When orthorhombic HfRu2TiO8 (Cmmm) is calculated with v2-sregTM, the electronic DOS in a window of about ±0.4 eV centered on the Fermi energy is 0.587 states/eV per atom.

When cubic MgScIrPb (F-43m) is calculated with LDA, the electronic DOS in a window of about ±0.2 eV centered on the Fermi energy is 0.134 states/eV per atom.

We ran EAM (force field) on Pd4Cu3 (R3) and found that its frequency of the lowest Γ-point optical mode (negative values denote imaginary frequencies) is 110.3 1/cm.

We ran PBEsol on chalcopyrite copper indium diselenide (+0.8% uniaxial strain along [110]) and found that its frequency of the lowest Γ-point optical mode (negative values denote imaginary frequencies) is 56.47 1/cm, its directionally averaged lattice thermal conductivity κL at 300 K is 7.617 W/m-K, its lattice thermal conductivity perpendicular to the c axis at 300 K is 7.586 W/m-K, its κL,c(300 K) is 7.681 W/m-K and its isotopically pure lattice thermal conductivity κ_pure at 300 K, averaged over x, y and z is 7.678 W/m-K. Experimentally, unstrained CuInSe2 (I-42d) has a thermal conductivity of 0.086 W/(cm K) (273 K). Experimentally, unstrained CuInSe2 (chalcopyrite, I-42d) has a thermal conductivity of 0.086 W/(cm K) and a thermal conductivity of 3.7 W/(m K) (300 K).

We ran PET-OMAD-S (machine-learned potential) on trigonal Sr2CaTe3 (P-3m1) and found that its volume per atom is 34.3 A^3/atom.

When monoclinic Au2Te2S (C2/m) is calculated with r2SCAN, the E_form is 0.00 eV atom⁻¹.

We ran MACE-MPA-0 (machine-learned potential) on orthorhombic RuCoAl (Cmcm) and found that its volume per atom is 13.0 A^3/atom.

When hexagonal K4Na2AsBi (P-6m2) is calculated with PBEsol, the E_form is -0.37 eV atom⁻¹.

When monoclinic MgPb2I6 (C2/m) is calculated with PET-MAD-S 1.6+D3(BJ) (machine-learned potential), the volume per atom is 40.2 A^3/atom.

When SnGe (Imm2) (+1.12% shear strain between [010] and [100]) is calculated with r2SCAN, the frequency of the lowest Γ-point optical mode (negative values denote imaginary frequencies) is 37.34 1/cm.

We ran BEEF-vdW on monoclinic TaCoRh (C2/m) (-0.5% biaxial strain in the (001) plane) and found that its electronic DOS in a window of about ±0.2 eV centered on the Fermi energy is 0.780 states/eV per atom, its E(ε) − E(0) is 0.969 meV atom⁻¹ and its mean in-plane stress (negative in compression) is -2.045 GPa.

We ran r2SCAN on AgCuZnSiS4 (I-4) and found that its orientationally averaged effective hole mass (harmonic average) is 0.592 mₑ.

When zinc blende beryllium selenide (+2.4% biaxial strain in the (111) plane, other dimensions held) is calculated with SevenNet-l3i5 (machine-learned potential), the E(ε) − E(0) is 11.56 meV atom⁻¹ and the mean in-plane stress (negative in compression) is 4.178 GPa.

We ran PBEsol on TiTaGaC (P-3m1) (-1.5% biaxial strain in the (0001) plane) and found that its frequency of the lowest Γ-point optical mode (negative values denote imaginary frequencies) is 78.05 1/cm.

We ran PBEsol on tetragonal ScHfS (P4/nmm) and found that its volume per atom is 19.2 A^3/atom.

When orthorhombic Fe2BiSbO8 (Immm) is calculated with r2SCAN (remark: not the ground state), the total magnetic moment per atom is 0.83 μB/atom.

When double perovskite LiLa2NbO6 (+1.5% shear strain between [001] and [010]) is calculated with HSE06 (remark: without LO-TO splitting), the highest phonon wavenumber at q = 0 (without LO–TO splitting) is 733 1/cm.

When rhombohedral InGaAl3P5 (R3m) is calculated with GFN1-xTB (tight binding), the VRH shear modulus G is 34.26 GPa, the isotropic Young's modulus in the Voigt–Reuss–Hill (VRH) scheme is 88.37 GPa, the single-crystal elastic constant C11 is 119.5 GPa, the single-crystal elastic constant C12 is 46.50 GPa, the single-crystal elastic constant C13 is 40.68 GPa and the single-crystal elastic constant C33 is 136.1 GPa.

We ran HSE06 on trigonal Al2BP3 (P3m1) (at 6 GPa) and found that its computed band gap is 1.62 eV.

When cubic AgBaF3 (Pm-3m) is calculated with PET-MAD-S 1.6 (machine-learned potential), the E_form is -2.66 eV atom⁻¹.

When monoclinic BiSbTe3 (P2/m) is calculated with LDA, the energy relative to the composition-weighted average of Sb2Te3 and Bi2Te3 in their R-3m forms is 2.350 meV atom⁻¹, the VRH shear modulus G is 24.67 GPa, the isotropic Young's modulus in the Voigt–Reuss–Hill (VRH) scheme is 61.48 GPa, the maximum zone-centre vibrational frequency of the computational cell is 156.3 1/cm and the Hill-averaged Poisson ratio is 0.246.

We ran r2SCAN on orthorhombic CdZn4Se3Te2 (Imm2) and found that its volume per atom is 26.2 A^3/atom.

When monoclinic ZnCd3O2S2 (C2) is calculated with r2SCAN+D3(BJ), the volume per atom is 18.6 A^3/atom.

We ran mBEEF on orthorhombic Lu2InGaN4 (Amm2) and found that its conduction-band effective mass is 0.23 mₑ.